First-principles data

With PET-MAD-S 1.6 (machine-learned potential), we obtain for Cu6SnMoSe4S4 [Imm2] (remark: without LO-TO splitting) a highest Γ-point phonon frequency of 411 cm-1.